DFT results

- Ni (Fm-3m), Ag solute atom at the (111) surface, unreconstructed stepped (332) surface, 11.3 Å wide terraces, close-packed B steps with triangular microfacets, decorated with one Ag adatom every 7.3 Å along the edge: DFT-PBEsol (remark: converged only to about 0.04 eV) work-function shift Δφ with respect to the clean surface -0.18 eV
- diamond cubic Si, Cu on a lattice site, lowest-energy configuration for each charge state: DD-r²SCAN (remark: the spin is unsure) relaxation volume in charge state 0 -3.6 Å³, lowest (most negative or least positive) strain derivative of the formation energy among defect orientations, (001) biaxial tension, q = 0 -35 meV/%, maximum dE_f/dε over defect orientations for biaxial tensile strain in the (001) plane, charge state 0 155 meV/%, minimum ∂E_form/∂ε over orientations, uniaxial tension along [110] with lateral relaxation, charge state 0 -16 meV/%, dE_f/dε for uniaxial stress ∥ [110] (ε > 0 in tension, q = 0, max. over orientations) 122 meV/%
- monoclinic Bi2Pd, relaxed using the r2SCAN functional, b the shortest axis and a the longest: hybrid DFT (HSE06) resistivity times electron mean free path (same λ for all states, from the directional mean of the conductivity) 17.4 ×10⁻¹⁶ Ω m²
- dissociative electron ionisation of an isolated CHClBrI molecule giving neutral CHBrI, Cl⁺ and 2 outgoing electrons: CCSD(T)//ωB97X-D3(BJ) 0 K thermochemical limit for the reaction 16.01 eV
- N on O's site in amorphous In-Ga oxide (In:Ga = 3:1), at an O site originally bonded to Ga at 1.95 Å, In at 2.14 Å, In at 2.26 Å, In at 2.45 Å: HISS (remark: a learned potential made the glass; not checked against measurements, and a related check on crystals missed; one site in one model) Ec − ε(-1/+1) 1.10 eV, ε(-1/+1) − Ev 2.15 eV
- amorphous 2:1:2 indium-gallium-zinc oxide, O atom (bonded to 1 In, 1 Ga and 2 Zn; 3.99 Å from the defect) at interstitial H (charge -1; as H on metal; nearest metals Ga at 1.6 Å, Ga at 2.1 Å, Zn at 2.9 Å, Ga at 3.2 Å and Ga at 3.2 Å): DFT (r2SCAN) (remark: not checked against measurements; a learned potential made the glass; usually not the lowest form at this charge; without the cell's charged background, about 0.2 eV higher per unit of positive charge; with the core hole its sign may differ) initial-state ΔBE(O 1s) vs. the O mean in the defect-free film 0.02 eV, initial-state oxygen 1s core-electron binding energy minus that of the same atom without the defect -0.21 eV
- AlCl3 on GaN(10-10) (F on every top Ga, H on every top N, one each), coverage 1.01 per nm², reacted: split into AlFCl2 (with F from the surface, on F) and Cl (on Ga), 1 Al-Cl bond opened: rev-vdW-DF2//r²SCAN+rVV10 (remark: not checked against measurements; counts from the monomer, though the vapour can be largely dimers; other products may be lower) ΔE_ads, reactive, from the gas phase (exothermic < 0) -2.06 eV
- the gas-phase dissociative ionization e⁻ + BMeF → BMe + F⁺ + 2 e⁻: PBE0-D3(BJ)//ωB97X-D3(BJ) (remark: not checked against measurements) 0 K thermochemical limit for the reaction 23.58 eV
- gaseous PtF4: ωB97M-V//PBE0-D3(BJ) (remark: spin-orbit coupling is treated only roughly) spin multiplicity of the ground state 3
- a-In-Zn-O (cation ratio In:Zn = 1:3), Zn atom (with a share of the trapped electrons; neighbours O at 1.92 and 1.94 Å; nearest metal Zn at 2.39 Å; 1.74 Å from the defect) at an O vacancy holding one H (charge -1; as H on metal; the missing O was bonded to 1 In and 3 Zn; nearest metals Zn at 1.5 Å, Zn at 1.7 Å, Zn at 1.8 Å, Zn at 2.6 Å and Zn at 2.9 Å): DFT (r2SCAN) (remark: such values missed their lab check; a learned potential made the glass; metals trap two of the electrons, and in HSE06 such forms are almost never as stable as charge +1) ⁶⁷Zn quadrupole coupling constant (C_Q) 44.2 MHz, EFG asymmetry parameter η 0.23
- gas-phase reaction PdCl → Pd + Cl: a collision-limit estimate on ωB97M-V//PBE0-D3(BJ) (remark: not checked against measurements) log10 k∞ (s⁻¹), upper bound, 200 °C -16.0, log10 k∞ (s⁻¹), upper bound, 300 °C -10.8, log10 k∞ (s⁻¹), upper bound, 400 °C -7.1
- bare CoSi2(111), ending in a Si-Co-Si trilayer, surface Si atom (bonded to 3 Co and 3 Si, and to Cl of the adsorbate; 0.1 Å below the adsorbate-free surface's top heavy atom; one of 3 alike) beside intact adsorbed BCl3, coverage 0.91 per nm²: r²SCAN ΔSCF on r²SCAN+rVV10 geometries (remark: its lab check passed, but had no case like this; at best metastable, as a reacted form is lower) Si 2p3/2 core-level binding energy (CLBE, Fermi-level reference, aligned to one measured peak) 99.52 eV, Si 2p3/2 binding energy shift relative to the substrate peak 0.13 eV, initial-state contribution to the substrate-referenced silicon 2p3/2 binding-energy shift 0.29 eV, screening component of the substrate-referenced silicon 2p3/2 binding-energy shift -0.16 eV